DFT results

Compound & Space group & Case & Method & Remark & Result \\
\hline
ordered Cd₀.₅Mg₀.₅S₀.₅Se₀.₅ & Cm & - & PET-OMat-S (machine-learned potential) & - & arithmetic mean of the Voigt and Reuss shear moduli 16.60 GPa; polycrystalline Young's modulus (Hill) 44.76 GPa; Poisson's ratio from the Hill-averaged bulk and shear moduli 0.348; longitudinal sound velocity vl (polycrystalline) 4.278 km s⁻¹; aggregate shear-wave velocity VS 2.067 km s⁻¹; Debye temperature from elastic constants 232.1 K \\
Y2MnFeO6 & Fm-3m & on the lattice of La2MnFeO6 & PBE+U & - & total magnetic moment per atom 0.84 μ_B/atom \\
Li₂ClF & P4/mmm & +1.5% axial strain in the [100] direction & GW (G0W0 from PBE) & - & calculated Eg 9.71 eV \\
HfSSe & P3m1 & - & optB88-vdW & - & calculated Eg 0.79 eV \\
ordered Ga₀.₅Al₀.₅N & R3m & - & HSE06@PBE & - & calculated Eg 3.80 eV \\
ordered Ge₀.₅Si₂.₅N₄ & Pm & +3% equibiaxial strain in (001) & GFN1-xTB (tight binding) & - & calculated Eg 3.54 eV \\
zinc-blende aluminum phosphide & F4̄3m & - & rSCAN & - & volume per atom 20.5 Å^3/atom \\
SnGeSi2O8 & Pm & - & rSCAN & - & effective mass of electrons 0.33 m_e \\
Ba₃SrNb₂O₉ & P6₃/mmc & - & revPBE & - & hole effective mass mh* harmonically averaged over directions 2.462 m_e \\
Sc₂InN₃ & P3̄m1 & - & GGA-PBEsol & doubtful: it includes the strain energy of another functional's geometry & ΔHf -1.32 eV per atom \\
Ga2AlN3 & P3m1 & - & r2SCAN+D4 & - & volume per atom 11.0 Å^3/atom \\
CdZnS2 & R3m & -2.4% uniaxial strain along [0001], other dimensions held & HSE06@PBE & - & calculated Eg 2.42 eV \\